[HSE06//r2SCAN+rVV10] 4H-SiC(0001) with one H on each top Si atom, after adsorbing 6.1 HCl per nm², surface area of 0.98 nm² per cell (remark: a rebuilt layer, which a real surface needn't reach; on the hexagonally stacked one of this polytype's two terraces; r2SCAN+rVV10 missed its lab check on level shifts): valence-band maximum (VBM) of the upper half-slab on the absolute vacuum scale = -7.43 eV, LUMO energy of the top half of the slab with respect to the vacuum level = -3.67 eV
[HSE06//r2SCAN+rVV10] HCl-covered Si(111):H (one H atop each top-layer Si atom, 3.5 adsorbed HCl per nm²), surface area of 1.15 nm² per cell (remark: a rebuilt layer, which a real surface needn't reach; r2SCAN+rVV10 missed its lab check on level shifts): valence-band maximum (VBM) of the upper half-slab on the absolute vacuum scale = -5.70 eV, LUMO energy of the top half of the slab with respect to the vacuum level = -3.86 eV
[r2SCAN+rVV10] rearranged clean β-Si₃N₄(0001) following N → 3 Br substitution at 1.3 sites/nm², surface area of 1.50 nm² per cell (remark: a rebuilt layer, which a real surface needn't reach): valence-band maximum (VBM) of the upper half-slab on the absolute vacuum scale = -6.74 eV, LUMO energy of the top half of the slab with respect to the vacuum level = -3.41 eV
[r2SCAN+rVV10] initially clean rutile GeO₂(110) with 0.9 adsorbed HBr molecules per nm², surface area of 1.07 nm² per cell (remark: sensitive to the slab's thickness): valence-band maximum (VBM) of the upper half-slab on the absolute vacuum scale = -7.96 eV, LUMO energy of the top half of the slab with respect to the vacuum level = -5.79 eV
[r2SCAN+rVV10] diamond(100)-(2×1), with one H on each dimer atom, after replacing 11.9 H per nm² by Cl, surface area of 1.01 nm² per cell (remark: this method missed its lab check on level shifts): valence-band maximum (VBM) of the upper half-slab on the absolute vacuum scale = -5.87 eV, LUMO energy of the top half of the slab with respect to the vacuum level = -1.81 eV
[r2SCAN+rVV10] rearranged, initially bare monoclinic ZrO₂(001) surface in which 5.6 O atoms per nm² have each been replaced by 2 Cl, surface area of 1.07 nm² per cell (remark: a rebuilt layer, which a real surface needn't reach): valence-band maximum (VBM) of the upper half-slab on the absolute vacuum scale = -8.05 eV, LUMO energy of the top half of the slab with respect to the vacuum level = -4.48 eV
[HSE06//r2SCAN+rVV10] F-exchanged Ge(100)-(2×1):H (one H per dimer atom) with 0.8 H per nm² converted to F, surface area of 1.28 nm² per cell (remark: r2SCAN+rVV10 missed its lab check on level shifts): valence-band maximum (VBM) of the upper half-slab on the absolute vacuum scale = -5.40 eV, LUMO energy of the top half of the slab with respect to the vacuum level = -3.64 eV
[r2SCAN+rVV10] initially bare α-MoO3(010), after replacing 7.0 O per nm² by S, surface area of 1.29 nm² per cell (remark: the slab may be too thin): valence-band maximum (VBM) of the upper half-slab on the absolute vacuum scale = -7.23 eV, LUMO energy of the top half of the slab with respect to the vacuum level = -5.24 eV